low-density a-InGaZnO<sub>4</sub> (ρ = 5.53 g/cm³), O atom (bonded to 1 In and 2 Ga at 1.80 to 2.17 Å), pristine structure from quench run 5 / r2SCAN meta-GGA (remark: such values missed their lab check; a learned potential made the glass) / nuclear quadrupole coupling constant C_Q of ¹⁷O: 5.18 MHz / quadrupole asymmetry parameter η: 0.70